DFT (r2SCAN) run on monoclinic Co2Fe6Mn (space group #12), (001) surface finished: surface energy per unit area = 2.57 J m-2
r2SCAN+rVV10 run on monoclinic Cs2OTe2 (space group #9), (001) surface (remark: may be polar) finished: surface energy per unit area = 0.27 J m-2
r2SCAN+rVV10 run on orthorhombic GaCs2Sb2 (space group #62), (210) surface finished: surface energy per unit area = 0.26 J m-2
r2SCAN+rVV10 run on triclinic Sn4Tl3CsS6 (space group #2), (1-10) surface finished: surface energy per unit area = 0.28 J m-2
DFT (r2SCAN) run on cubic Cd4AgP11 (space group #216), (331) surface (remark: may be polar) finished: surface energy per unit area = 0.36 J m-2
DFT (r2SCAN) run on tetragonal NiMg (space group #123), (212) surface, nonmagnetic calculation finished: surface energy per unit area = 1.56 J m-2
DFT (LDA) run on PrRu4B4 (space group P42/n), (110) surface finished: surface energy per unit area = 2.49 J m-2
DFT (r2SCAN) run on trigonal GeMoN2S (space group #156), (11-20) surface finished: surface energy per unit area = 2.32 J m-2
DFT (r2SCAN) run on orthorhombic Ni4FeGd (space group #65), (010) surface finished: surface energy per unit area = 2.06 J m-2
DFT (r2SCAN) run on monoclinic InTl3Sb2Te2Se4 (space group #10), (103) surface finished: surface energy per unit area = 0.22 J m-2
DFT (r2SCAN) run on monoclinic LuHO (space group #14), (011) surface finished: surface energy per unit area = 1.11 J m-2
DFT (r2SCAN) run on tetragonal Ga6Er (space group #125), (101) surface finished: surface energy per unit area = 0.88 J m-2
DFT (r2SCAN) run on hexagonal Si2Te3 (space group #178), (10-10) surface finished: surface energy per unit area = 0.04 J m-2
DFT (r2SCAN) run on monoclinic Ti2La3Ge4N11 (space group #7), (20-1) surface (remark: may be polar) finished: surface energy per unit area = 1.47 J m-2
r2SCAN+rVV10 run on trigonal Sn2PbPoTe2 (space group #156), (01-13) surface finished: surface energy per unit area = 0.36 J m-2
DFT (r2SCAN) run on rhombohedral Al2Ga3Ni8Mn2Si (space group #160), (11-23) surface finished: surface energy per unit area = 1.72 J m-2
r2SCAN+rVV10 run on monoclinic ordered Ge0.75Si0.25S2 (space group #9), (11-2) surface (remark: may be polar) finished: surface energy per unit area = 0.55 J m-2
r2SCAN+rVV10 run on In2TeS5 (space group Pnma), (100) surface finished: surface energy per unit area = 0.29 J m-2
DFT (r2SCAN) run on monoclinic Si5C2N4 (space group #8), (13-3) surface finished: surface energy per unit area = 2.83 J m-2
r2SCAN+rVV10 run on orthorhombic Au2Cs (space group #51), (010) surface finished: surface energy per unit area = 0.37 J m-2
DFT (r2SCAN) run on tetragonal GaIn8Ag3 (space group #89), (112) surface finished: surface energy per unit area = 0.50 J m-2
r2SCAN+rVV10 run on monoclinic Nb3TiS8 (space group #10), (001) surface finished: surface energy per unit area = 0.20 J m-2
DFT (r2SCAN) run on rhombohedral Hf3CN (space group #160), (0001) surface finished: surface energy per unit area = 2.26 J m-2
DFT (r2SCAN) run on AgCd2AlS4 (space group I-42m), (110) surface finished: surface energy per unit area = 0.53 J m-2